Ca₃IrIn₃Ge₂ (P31m, No. 157) by r2SCAN meta-GGA → average DOS within approximately ±0.4 eV of the Fermi level 0.492 states/eV per atom